DFT results

We ran BEEF-vdW on a substitutional indium impurity at the silicon site in ordered ZnSn₀.₅Si₀.₅As₂ (I4̄) (1 in 4) and found that its calculated energy gap between occupied and unoccupied states is 0.000 eV.

When a neutral C interstitial in La3N2S (P-3m1) (24-atom cell, from the pure elements) is calculated with SCAN+rVV10 (remark: doubtful: it includes the strain energy of another functional's geometry), the defect formation enthalpy ΔHf is 0.8 eV.

We ran DFT-r2SCAN on a substitutional gold impurity at the scandium site in CrB-type scandium monosilicide (1 in 14) and found that its DOS near EF (about ±0.4 eV) is 0.475 states/eV per atom.

We ran DFT (LDA) on PtAgCu₈Al₂ (P1) and found that its DOS near EF (about ±0.4 eV) is 0.276 states/eV per atom.